Simulation summary

Ba6Tc2N6O in R-3, rhombohedral | GGA-PBEsol | elastic constant C44: 21.12 GPa | Poisson's ratio (Hill average): 0.287 | longitudinal speed of sound in a polycrystal: 3.998 km/s | transverse speed of sound in a polycrystal: 2.184 km/s | elastic Debye temperature: 262.4 K
WTa5Al2 in P-4m2, tetragonal | PET-OMat-S (machine-learned potential) | elastic constant C44: 62.92 GPa | Poisson's ratio (Hill average): 0.339 | longitudinal speed of sound in a polycrystal: 4.518 km/s | transverse speed of sound in a polycrystal: 2.228 km/s | elastic Debye temperature: 288.1 K
RhNi4 in I4/mmm, tetragonal | SevenNet-l3i5 (machine-learned potential) | elastic constant C44: 109.5 GPa | Poisson's ratio (Hill average): 0.346 | longitudinal speed of sound in a polycrystal: 5.596 km/s | transverse speed of sound in a polycrystal: 2.716 km/s | elastic Debye temperature: 400.3 K
SrPtCuZn in R3m, rhombohedral | PET-OMat-S (machine-learned potential) | elastic constant C44: 12.39 GPa | Poisson's ratio (Hill average): 0.306 | longitudinal speed of sound in a polycrystal: 3.268 km/s | transverse speed of sound in a polycrystal: 1.729 km/s | elastic Debye temperature: 204.9 K
V2Os in P-3m1, trigonal | SevenNet-l3i5 (machine-learned potential) | elastic constant C44: 26.52 GPa | Poisson's ratio (Hill average): 0.398 | longitudinal speed of sound in a polycrystal: 4.973 km/s | transverse speed of sound in a polycrystal: 2.049 km/s | elastic Debye temperature: 289.5 K
Zr5TaGe4 in P4/m, tetragonal | PET-OMAD-S (machine-learned potential) | elastic constant C44: 87.08 GPa | Poisson's ratio (Hill average): 0.256 | longitudinal speed of sound in a polycrystal: 5.187 km/s | transverse speed of sound in a polycrystal: 2.970 km/s | elastic Debye temperature: 372.2 K
In4NPAs2 in P3m1, trigonal | PET-MAD-S 1.6 (machine-learned potential) | elastic constant C44: 24.39 GPa | Poisson's ratio (Hill average): 0.318 | Vickers hardness (empirical estimate): 4.300 GPa | longitudinal speed of sound in a polycrystal: 4.365 km/s | transverse speed of sound in a polycrystal: 2.255 km/s | elastic Debye temperature: 259.7 K
LaSnO2Br in I4mm, tetragonal | SevenNet-l3i5+D3(BJ) (machine-learned potential) | elastic constant C44: 16.99 GPa | Poisson's ratio (Hill average): 0.243 | longitudinal speed of sound in a polycrystal: 3.211 km/s | transverse speed of sound in a polycrystal: 1.869 km/s | elastic Debye temperature: 224.4 K